1. Hhfac adsorbed on Ru(0001), Hhfac: hexafluoroacetylacetone (enol): rev-vdW-DF2 smallest bond length between O of the adsorbate and Ru of the surface 2.05 Å, smallest bond length between C of the adsorbate and Ru of the surface 2.13 Å, r_max(O–C), adsorbate-internal bonds 1.43 Å, maximum C-C bond length within the adsorbate 1.53 Å, r_max(C–F), adsorbate-internal bonds 1.38 Å